Computed values

With RPBE//rev-vdW-DF2, we obtain for the reaction Pt(CH3)3(Cp)* → Pt(cyclo[CCHCHCHCH])(CH3)3* + H* on Si-terminated PtSi(011) (axes b < a < c) precovered with 5.7 Cl per nm² (1.58 nm² cell) (remark: the surface itself rearranges; the layer rearranges into a higher form than its reference, and a lower one may exist; the reactant is unbound in this method, so this means little) an activation barrier from the adsorbed reactant of 2.52 eV.

Calculations on the reaction MoO2(acac)2* → MoO2(CH3C(O)CHC(CH2)O)(acac)* + H* on Mo(321) precovered with 5.4 CH3 per nm² (1.67 nm² cell, acac: acetylacetonate) with RPBE//rev-vdW-DF2 (remark: the layer rearranges into a higher form than its reference, and a lower one may exist; a stray imaginary mode, so a lower structure may lie near; the search may have missed a lower arrangement of the layer) yield an activation barrier from the adsorbed reactant of 0.70 eV.

With optB88-vdW//rev-vdW-DF2, we obtain for the dissociation step *CC(O)O → *CO2 + *C on the (111) facet of Pt (remark: the same calculation in rev-vdW-DF2 missed its lab check) an activation barrier from the adsorbed reactant of 0.43 eV.

With rev-vdW-DF2, we obtain for the reaction Ru(Me-amd)2(CO)2* → Ru(Me-amd)2(CO)* + CO* on Ru(0001) precovered with 1.3 Me-amd per nm² (1.59 nm² cell, Me-amd: N,N'-dimethylacetamidinate) (remark: this method missed its lab check on clean surfaces' barriers; the search may have missed a lower arrangement of the layer) an activation barrier from the adsorbed reactant of 0.22 eV and an energy of the transition state relative to the gas-phase reactant of -4.04 eV.

Calculations on the reaction CH3CN* → CH2CN* + H* on Ni/Si-terminated NiSi(010) (axes b < a < c) with r²SCAN+rVV10//rev-vdW-DF2 (remark: the same calculation in rev-vdW-DF2 missed its lab check) yield an activation barrier from the adsorbed reactant of 1.21 eV and an energy of the transition state relative to the gas-phase reactant of -0.80 eV.

Calculations on PH2* → PH* + H* on η2-CuAl(001) (Al/Cu-terminated, axis convention b < c < a) with optB88-vdW//rev-vdW-DF2 (remark: the same calculation in rev-vdW-DF2 missed its lab check) yield an activation barrier from the adsorbed reactant of 0.93 eV.

With rev-vdW-DF2, we obtain for the surface reaction CH3O_ads → HCHO_ads + H_ads on RuAl(110), Al/Ru termination (remark: this method missed its lab check) an activation barrier from the adsorbed reactant of 0.64 eV.

Calculations on the reaction HCl* → Cl* + H* on Ni-terminated δ-Ni2Si(100) (axes b < a < c) precovered with 5.7 Cl per nm² (1.05 nm² cell) with RPBE//rev-vdW-DF2 (remark: an adsorbed state may be short-lived) yield an activation barrier from the adsorbed reactant of 0.38 eV.

With RPBE//rev-vdW-DF2, we obtain for the reaction CH3NH* → CH3N* + H* on Al-terminated Ni2Al3(10-11) an activation barrier from the adsorbed reactant of 1.69 eV.

With r²SCAN+rVV10//rev-vdW-DF2, we obtain for the reaction SiH3N(CH3)2* → SiH2N(CH3)2* + H* on Si-terminated CoSi2(111) precovered with 3.6 N(CH3)2 per nm² (1.12 nm² cell) (remark: the same calculation in rev-vdW-DF2 missed its lab check on clean surfaces' barriers) an activation barrier from the adsorbed reactant of 0.76 eV and an energy of the transition state relative to the gas-phase reactant of 0.26 eV.

Calculations on the reaction Hf(NH2)I3* → HfI3* + NH2* on Hf/N-terminated HfN(100) with r²SCAN+rVV10//rev-vdW-DF2 (remark: the same calculation in rev-vdW-DF2 missed its lab check) yield an activation barrier from the adsorbed reactant of 1.49 eV.

With optB88-vdW//rev-vdW-DF2, we obtain for AlCl* → Al* + Cl* bond scission on Al/Rh-terminated RhAl (110) pre-covered with 7.9 P nm⁻² (1.01 nm² cell) (remark: the same calculation in rev-vdW-DF2 missed its lab check on clean surfaces' barriers; the surface itself rearranges; the layer rearranges into a lower form than its reference; the layer has a lower arrangement that the search missed; the barrier may be too high, as the path starts above the reactants' lowest state; counts from the reactant's rearranged layer; the top may be too high, as its layer is in a higher form than the reactant's; the search may have missed a lower arrangement of the layer) an activation barrier from the adsorbed reactant of 1.96 eV.

With rev-vdW-DF2, we obtain for the reaction Al(CH3)2Cl* → Al(CH3)2* + Cl* on Al-terminated θ-CuAl2(001) precovered with 1.1 iPr-amd per nm² (1.83 nm² cell, iPr-amd: N,N'-diisopropylacetamidinate) (remark: this method missed its lab check on clean surfaces' barriers) an activation barrier from the adsorbed reactant of 0.24 eV and an energy of the transition state relative to the gas-phase reactant of -1.12 eV.

With rev-vdW-DF2, we obtain for the reaction Rh(acac)(cod)* → Rh(cod)* + acac* on Rh(211) precovered with 5.6 CH3 per nm² (1.78 nm² cell, acac: acetylacetonate, cod: 1,5-cyclooctadiene) (remark: this method missed its lab check on clean surfaces' barriers; the barrier may be too high, as the path starts above the reactants' lowest state; DFT didn't follow the whole path) an activation barrier from the adsorbed reactant of 0.31 eV and an energy of the transition state relative to the gas-phase reactant of -0.66 eV.

Calculations on the reaction Al(N(CH3)2)(Me-amd)* → Al(Me-amd)* + N(CH3)2* on Al-terminated NiAl(100) (Me-amd: N,N'-dimethylacetamidinate) with rev-vdW-DF2 (remark: this method missed its lab check) yield an activation barrier from the adsorbed reactant of 0.90 eV.

With rev-vdW-DF2, we obtain for the reaction Al(N(CH3)2)2Cl* → Al(N(CH3)2)2* + Cl* on Al-terminated D023-ZrAl3(110) (remark: this method missed its lab check) an activation barrier from the adsorbed reactant of 0.28 eV and an energy of the transition state relative to the gas-phase reactant of -2.73 eV.